Simulation summary

1. IrNi<sub>2</sub>Sr in R3m, #160: DFT-r2SCAN Re(ε) at 633 nm -6.1, dielectric loss factor ε″ at 633 nm wavelength 15
2. Sc2TiZn6 in P6/mmm: DFT-r2SCAN Re(ε) at 633 nm -4.4, dielectric loss factor ε″ at 633 nm wavelength 15